Compound & Space group & Case & Functional & Density of states within about 0.4 eV of the Fermi level [states/eV per atom] \\
\hline
Sn4As3S & No. 65 & neutral S on the Sn site (next to 5 As and 1 S), 32 atoms/cell & vdW-DF2 & 0.404 \\